Formula & Symmetry & Functional & Remark & Hole mass (harmonic mean over directions) [m_e] \\
\hline
BaPbAl4O8 & Pm, no. 6 & rMGGAC & doubtful & 2.420 \\